- monoclinic molybdenum diarsenide (MoAs₂) (space group C2/m): PBEsol Debye temperature from elastic wave velocities 441.7 K
- VZn3 (space group P63/mmc): PBEsol Debye temperature from elastic wave velocities 393.4 K
- RbCsMgBrCl3 (space group I4mm): PBEsol Debye temperature from elastic wave velocities 174.5 K
- orthorhombic Na₂AgI₃ (space group Immm): PBEsol Debye temperature from elastic wave velocities 152.1 K